PBEsol on r²SCAN geometries gives Pd_Mo substitutional defect in amorphous Mo2C (site-averaged) (remark: not checked against measurements; a learned potential made the glass; sites were chosen for an easy hop of the host's atom) a binding energy to a neighbouring Mo vacancy (positive if they attract) of 0.45 eV.